Calculated properties

HfMoSe2Te2 (P-6m2)
functional: rVV10
formation energy from the elements: -0.5 eV/atom

SrCoO6I (P312, trigonal)
functional: MS2
formation energy from the elements: -1.6 eV/atom

TaRuN2 (Pmma, orthorhombic)
functional: MACE-MPA-0 (machine-learned potential)
formation energy from the elements: -0.4 eV/atom

La2PdCu (Fm-3m, cubic)
functional: BEEF-vdW
formation energy from the elements: -0.5 eV/atom

Li2LaInO4 (I-42m, tetragonal)
functional: MACE-MPA-0 (machine-learned potential)
formation energy from the elements: -2.4 eV/atom

sodium lanthanum titanate (NaLaTi2O6) (C2/m, monoclinic)
functional: SevenNet-0 (machine-learned potential)
formation energy from the elements: -3.1 eV/atom

Hf3VCN3 (I4mm, tetragonal)
functional: HSE06
remark: not the ground state; doubtful: it includes the strain energy of another functional's geometry
formation energy from the elements: -1.6 eV/atom

ordered Ta1.5Nb2.5Pt (Amm2, orthorhombic)
functional: r²SCAN
formation energy from the elements: -0.2 eV/atom

CsAuCdTe2 (Cmme)
functional: r2SCAN+D3(BJ)
remark: doubtful: it includes the strain energy of another functional's geometry
formation energy from the elements: -0.7 eV/atom

Cu2ZnI4 (I-42m, tetragonal)
functional: r2SCAN+D3(BJ)
formation energy from the elements: -0.6 eV/atom

LaPdNi4 (Cmmm, orthorhombic)
functional: MACE-MPA-0 (machine-learned potential)
formation energy from the elements: -0.4 eV/atom

HfRhNiCu (Pmmm)
functional: RPA@r2SCAN
formation energy from the elements: -0.6 eV/atom

NbVP (P-62m, hexagonal)
functional: MACE-MPA-0 (machine-learned potential)
formation energy from the elements: -0.9 eV/atom

BaMgAlSn2 (I-4m2, tetragonal)
functional: SevenNet-0 (machine-learned potential)
formation energy from the elements: -0.4 eV/atom

ordered SnGe0.5Si0.5O3 (R3, rhombohedral)
functional: HSE06
remark: doubtful: it includes the strain energy of another functional's geometry
formation energy from the elements: -1.9 eV/atom

Hg6Se2Te3S (C2, monoclinic)
functional: PBEsol
formation energy from the elements: -0.1 eV/atom

Ag3TaS2Te2 (C2)
functional: PET-OMat-S (machine-learned potential)
formation energy from the elements: -0.3 eV/atom

Ge4Sn2S4TeSe (Cm, monoclinic)
functional: HSE06
formation energy from the elements: -0.2 eV/atom

Ta4Nb2Mo5W (I4/mmm, tetragonal)
functional: PBEsol
formation energy from the elements: -0.2 eV/atom

In2Ga3AlAs6 (P3m1)
functional: r²SCAN
formation energy from the elements: -0.4 eV/atom

In4BSb5 (Imm2)
functional: PBEsol
formation energy from the elements: 0.1 eV/atom

CdGaSbTe (R3m)
functional: SevenNet-0 (machine-learned potential)
formation energy from the elements: -0.3 eV/atom

BaGe2F6 (Immm)
functional: PET-MAD-S 1.6 (machine-learned potential)
formation energy from the elements: -2.7 eV/atom

Sn7Se5Te2 (R-3m, rhombohedral)
functional: r²SCAN
formation energy from the elements: -0.4 eV/atom